DFT results

At the DD-RSH-CAM level, a N-for-O substitution (N_O) in C-type Dy2O3 (remark: this method missed its lab check on levels) shows a PL FWHM (300 K, hole capture, initial charge -1) of 0.63 eV. According to r2SCAN+rVV10, a substrate-free ultrathin film of anatase-type TiO2 (parent space group I41/amd, (100) orientation, 8 cation layers) (2×1 slab, coverage of 4 HCl per 72 Å² on each face) (remark: not checked against measurements) has an effective CN in cation plane 1, numbered from the surface inward and averaged over both faces of 5.6, an effective CN in cation plane 2, numbered from the surface inward and averaged over both faces of 5.8, an effective CN in cation plane 3, numbered from the surface inward and averaged over both faces of 5.9 and an effective CN in cation plane 4, numbered from the surface inward and averaged over both faces of 5.9. According to ωB97M-V//ωB97X-D3(BJ) (ωB97X-V for some structures), the gas-phase oxidative addition Ru(PhEt) + SiH4 → RuH(PhEt)(SiH3) (PhEt: ethylbenzene) (remark: this method missed its lab check on transition metals' reaction enthalpies) has an enthalpy change of the reaction at 298 K of -174.8 kJ mol⁻¹, a Gibbs free energy change for the reaction at 100 °C and 1 bar of -117.4 kJ mol⁻¹, a Gibbs free energy change for the reaction at 200 °C and 1 bar of -101.5 kJ mol⁻¹, a Gibbs free energy change for the reaction at 300 °C and 1 bar of -85.8 kJ mol⁻¹ and a Gibbs free energy change for the reaction at 400 °C and 1 bar of -70.2 kJ mol⁻¹. At the RPBE//rev-vdW-DF2 level, adsorbed BH3 on Mo(110) (remark: the same calculation in rev-vdW-DF2 missed its lab check) shows an adsorption energy ΔE_ads (exothermic negative) of -2.44 eV. According to PBE0-D3(BJ)/SMD//B3LYP-D4, Ge-H cleavage in Ge(GeH3)F2-H by F⁻ (Ge cluster model, aqueous) (extra explicit waters: 3, etchant: 1 M, mechanism: associative, path: alternative to the lowest found) (remark: this method missed its lab check; rough, as a constrained structure stands in for a saddle; ωB97M-V's barriers for Ge and SiGe are far above those from measured etch rates) has a Gibbs energy of activation at 25 °C taken as the largest increase from the reactants or any preceding minimum of 136.5 kJ mol⁻¹. According to r2SCAN+rVV10//rev-vdW-DF2, atomic Cl on Ir(111) (remark: the same calculation in rev-vdW-DF2 missed its lab check) has an adsorption energy ΔE_ads (exothermic negative) of -3.40 eV and a ΔE_form (ref. HCl(g) and H2(g)) of -1.13 eV. At the rev-vdW-DF2//r2SCAN+rVV10 level, the reaction BH3(g) → BH2* + H* (dissociative adsorption) at the two atoms of one dimer (bare Si and bare Si) on clean Si0.5Ge0.5(001)-(2×1) (2.46 nm² surface cell) (remark: r2SCAN+rVV10 missed its lab check on barriers; one random arrangement of the alloy) shows an Ea (relative to the adsorbed state) of 0.09 eV, a TS energy vs. separated reactants of -1.80 eV and a reverse barrier of 0.03 eV. At the r2SCAN+rVV10 level, the reaction Si-N + NH3 → Si-NH2 + H-N of one molecule with one Si-N bond in non-crystalline SiOCN with 11 atom % H (represented by Si40O40N18C10H14) (one typical scissile bond of 1.77 Å, first coordination shell of the attacked Si: 1 O, 2 N, 1 C, of the leaving N: 3 Si at 107° and 122° from the bond) (remark: this method missed its lab check on reaction energies; the glass is a bond-switching model; other bonds change too) shows an energy change on reaction, starting from the free gas and the gas-free glass (negative when favoured) of 1.41 eV. At the r2SCAN+rVV10 level, one Na adatom on Stone-Wales-defective free-standing graphene (remark: this method missed its lab check) shows a binding energy at the most stable site, relative to the free atom (positive = bound) of 1.33 eV, a transition-state energy relative to the isolated atom, for passage through the sheet of 7.13 eV, an energy at the most stable site relative to bulk Na of -0.19 eV, a transition-state energy for passing through the sheet, relative to bulk Na of 8.26 eV, a ΔE_min (ref. adatom on pristine sheet) of -0.40 eV and a relative energy of the pass-through transition state (zero: adatom on pristine sheet) of 8.06 eV. According to a collision-limit estimate on CCSD(T)//PBE0-D3(BJ), the gas-phase reaction SnF2Cl2 → SnFCl2 + F (remark: not checked against measurements) has a log10 of the upper-bound first-order rate constant (s⁻¹) in the high-pressure limit at 200 °C of -32.4, a log10 of the upper-bound first-order rate constant (s⁻¹) in the high-pressure limit at 300 °C of -23.7 and a log10 of the upper-bound first-order rate constant (s⁻¹) in the high-pressure limit at 400 °C of -17.6. At the DFT (r2SCAN) level, N on O's site in monoclinic HfO2 in P21/c (on the O site with 3 Hf neighbours at a mean 2.08 Å, net spin 0 μB at charge +3 and 1 μB at charge +2, in a metastable form at charge +3) (remark: one charge is never the lowest (negative U); a lower electronic state was found; one charge would lose its carrier to a band; the host itself traps this carrier about as well; this method missed its lab check) shows a (3+/2+) CTL above the VBM of -0.17 eV and a (3+/2+) CTL below the CBM of 4.76 eV. According to r2SCAN+rVV10, a wurtzite-phase Al0.75Sc0.25N (0001) layer between two grounded Ti-terminated TiB2 (0001) contacts (8 cation planes thick, ordered alloy with zigzag chains of the rarer cation, AlB2-type TiB2 strained to fit the film, abrupt single-domain model, at the interface that the polarization points away from) (remark: not checked against measurements; the electrode is strained by up to 6.8%) has a density of atomic contacts across the interface between film-side Al and electrode-side Ti of 25.1 per nm², a minimum Al(film)–Ti(electrode) interatomic distance d_min of 3.15 Å and an average contact length d_avg from aluminum in the film to titanium in the electrode of 3.16 Å. At the r2SCAN-D4/SMD//B3LYP-D4 level, the Si(OH)F2-H + HO2⁻ reaction (Si–H oxidation in water) (stepwise oxidative pathway, 1 M etchant, 3 added explicit waters) (remark: this method missed its lab check) shows an activation free energy at 25 °C (largest rise from the reactants or any earlier minimum, on or off the pathway) of 65.9 kJ mol⁻¹ and a log10(k_Eyring/s⁻¹) per bond at 25 °C with 1 mol/L etchant of 1.3. At the RPBE level, the (311) twin boundary in C11b MoSi2 (remark: not checked against measurements) shows a work of separation (W_sep) of 2.42 J/m^2. At the optB88-vdW//rev-vdW-DF2 level, CH3* dissociation to CH2* + H* on the NiSi(111) surface exposing both Ni and Si (remark: not checked against measurements) shows a ΔrE for separately adsorbed species of 0.18 eV. At the LAK on r2SCAN geometries level, an O atom (bonded to 3 Ga; 3.51 Å from the defect) at interstitial H (charge -1; as a hydroxyl; nearest metals Ga at 2.4 Å, Ga at 2.4 Å, Ga at 2.8 Å, Ga at 3.2 Å and Ga at 3.4 Å) in am-Ga2O3 (remark: such values missed their lab check; a learned potential made the glass; metals trap two of the electrons, and in HSE06 such forms are almost never as stable as charge +1; includes a lasting rearrangement of the glass) shows a ¹⁷O quadrupole coupling C_Q (eQV_zz/h) of 3.95 MHz. According to r2SCAN ΔSCF on r2SCAN+rVV10 geometries, a C atom (in C3H10N, which has no bond to the surface; bonded to 3 H and N) of reacted HNEtMe (turned into C3H10N (with H from the slab, with no bond to the surface)) on a-SiO2 with OH coverage of 4.1 nm⁻² (adsorbed at a surface density of 0.69 × 10¹⁴ per cm²) (remark: not checked against measurements; one small patch, and a learned potential made the glass; the surface is metastable, as it has a lower form; other products may be lower) has a core-level C 1s binding-energy shift (relative to C bonded to 3 H and N in gaseous HNEtMe) of 1.08 eV, an initial-state part of the C 1s shift (relative to C bonded to 3 H and N in gaseous HNEtMe) of 1.69 eV and a final-state (screening) part of the C 1s shift (relative to C bonded to 3 H and N in gaseous HNEtMe) of -0.61 eV. According to RPBE, the Al vacancy on Al-terminated Cmmm Al2Ti(001) (ideal cut, lowest-energy termination, with the a axis shorter than b) (remark: not checked against measurements; this ideal face wouldn't be stable in equilibrium) has an E_f^eff at 300 °C (relative to stoichiometric bulk) of 0.50 eV. At the r2SCAN+rVV10 level, non-polar orthorhombic (Pbcn) HfO2 with Cd on 9.38% of the cation sites and compensating vacancies on 4.69% of the O sites (stress-free, one quasi-random Hf29Cd3O61 cell) shows a mean Bader net atomic charge on cadmium of 1.33 e, a mean Bader net atomic charge on hafnium of 2.72 e and a mean Bader net atomic charge on oxygen of -1.36 e. According to r2SCAN on r2SCAN+rVV10 geometries, a surface S atom (bonded to Ge, and to Si of the adsorbate; accepting an H bond from S; 0.1 Å below the adsorbate-free surface's top heavy atom) beside the adsorbed product of the step S-H* + SiMe3(NMe2) → S-SiMe3* + HNMe2 on SH/H-terminated Ge(100)-(2×1) (one of each per dimer, all SH on the same side of the dimer row) (adsorbed at a surface density of 0.78 × 10¹⁴ per cm²) (remark: the product may have lower forms) has a ground-state partial charge on S from Bader analysis of -1.06 e and a Bader charge of S with the core hole (hole charge included) of -0.66 e. According to a collision-limit estimate on r2SCAN-D4//PBE0-D3(BJ), the gas-phase reaction TaCl2(OH)3 → TaCl2(OH)2 + OH (remark: not checked against measurements) has a log10 of the upper-bound first-order rate constant (s⁻¹) in the high-pressure limit at 200 °C of -31.9, a log10 of the upper-bound first-order rate constant (s⁻¹) in the high-pressure limit at 300 °C of -23.2 and a log10 of the upper-bound first-order rate constant (s⁻¹) in the high-pressure limit at 400 °C of -17.1. At the r2SCAN+rVV10 level, the band of the Mo-O stretch of O bonded to Mo (mixed with the bend of NH bonded to Al and Mo; the higher in wavenumber of 2 such; one mode per cell) at the reacting site after the step N-H* + MoO2Cl2 → N-MoO2Cl* + HCl on AlN(10-10) passivated with one NH2 group on every outermost Al and one H atom on every outermost N (cell area 0.9 nm²) (remark: the product may have lower forms) shows a band position (harmonic approximation) of 989 1/cm and a harmonic wavenumber with deuterium substituted for hydrogen of 995 1/cm. According to hybrid DFT (HSE06), CrB-type HfNi (r2SCAN-relaxed structure, a < c < b) has a G/A (ballistic) across (111) of 0.529 ×10¹⁵ S/m². According to PBE0-D3(BJ)//ωB97X-D3(BJ), the reactant complex of the gas-phase reaction Ru(C2H5)Cp(CO)2 + C6H5OH → Ru(OC6H5)(C2H5)(CO)2 + CpH (singlet; second reactant: a molecular model of a phenolic hydroxyl; surface modeled: an oxidised carbon mask, or a resist) (remark: not checked against measurements) has a relative enthalpy at 298 K (vs. separated reactants) of -29.2 kJ mol⁻¹. At the ωB97M-V//ωB97X-D3(BJ) level, the gas-phase dissociative ionization e⁻ + ZnMe(Me-amd) → ZnMe⁺ + Me-amd + 2 e⁻ (Me-amd: N,N'-dimethylacetamidinato) (remark: not checked against measurements) shows a thermodynamic threshold (T = 0 K) of 10.91 eV. According to ωB97X-D3(BJ), gaseous Ir(N2)⁻ (singlet, anion of: (dinitrogen)iridium) (remark: a ground state's spin is unsure) has a harmonic frequency 1 of 4 (lowest to highest) of 426 1/cm, a harmonic frequency 2 of 4 (lowest to highest) of 427 1/cm, a harmonic frequency 3 of 4 (lowest to highest) of 557 1/cm and a harmonic frequency 4 of 4 (lowest to highest) of 2127 1/cm. According to r2SCAN + spin-orbit coupling + Boltzmann transport with a constant mean free path, Td-NbIrTe4 in Pmn21 (r2SCAN structure, axes a < b < c) (remark: the same calculation in r2SCAN missed its lab check; without dispersion, so weakly bound layers or chains may lie too far apart; its Fermi surface is small, so slight doping could change this greatly; so anisotropic that a polycrystal's value can lie far from the mean) has an ordinary RH at 295 K (H ∥ a, low-field limit, negative if electron-like) of 214 ×10⁻¹⁰ m³/C, an ordinary Hall effect (OHE) coefficient in a weak b-axis magnetic field at 295 K (negative for electrons) of 124 ×10⁻¹⁰ m³/C, a low-field ordinary Hall coefficient RH at 295 K for B ∥ c of -216 ×10⁻¹⁰ m³/C and an ordinary ⟨RH⟩ (295 K, B → 0, orientation average) of 40.8 ×10⁻¹⁰ m³/C. According to DFT (r2SCAN), an interstitial O2 molecule in amorphous In-Ga-Zn oxide (In:Ga:Zn = 1:1:2) (charge -1, as a superoxide ion, with O bonded to Zn at 2.12 Å, and O bonded to Zn at 2.12 Å, Zn at 2.13 Å, Zn at 2.28 Å) (remark: a learned potential made the glass) has a d(O–O) of 1.344 Å, a highest harmonic vibrational frequency of the defect atoms (host fixed) of 1068 1/cm and a mean q_Bader of that O of -0.45 e. According to DD-r2SCAN, a Cu-for-Sn substitution (Cu_Sn) in rutile SnO2 in P42/mnm (global-minimum configuration found for each charge state) (remark: the supercell may bias an open shell's anisotropy; not checked against measurements) has a lowest principal elastic dipole moment at charge +1 and EF = Ev (positive sign: defect expands the lattice) of -11.9 eV, an intermediate principal value of the force dipole tensor (elastic dipole, positive for dilation of the crystal) in the +1 charge state, EF at the valence band top of -6.4 eV and a largest eigenvalue of the defect force-dipole tensor at charge +1, with the Fermi level at the valence band edge (positive when the defect expands the lattice) of 6.5 eV. At the HSE06 + a hydrogenic model with r2SCAN's band mass level, Sn on Ga's site in ZnInGaO4 in R3m (remark: the host's gap may be too narrow; this method missed its lab check) shows a (+/0) CTL above the VBM of 3.01 eV and a (+/0) CTL below the CBM of 0.03 eV. According to hybrid DFT (HSE06), a regular Si-O bond near the interface of SiO2 on Si0.75Ge0.25(001) strained to Si (0.6 Å into the Si0.75Ge0.25 from interface 1, total charge 0, reaction: Si-O + H2O → Si-OH + H-O) (remark: one path at one site in one model; not checked against measurements) has an IS energy referenced to the separated reactants, neutral site and gas-phase H2O of 0.21 eV and an energy of the transition state with respect to the neutral site plus free H2O of 1.79 eV. According to RPBE//r2SCAN+rVV10, the ligand transfer F* + Si(CH3)3(NMe2) → NMe2* + SiF(CH3)3, which hands NMe2 to a top In atom (originally bonded to 3 O and 3 F) on fluorinated (111)-oriented slab of bixbyite In2O3 with 3.4 × 10¹⁴ fluorine atoms per cm² (1.78 nm² surface cell) (remark: not checked against measurements; includes a rearrangement after desorption; the product has a lower form) has a desorption energy of the gaseous reaction product of -1.05 eV.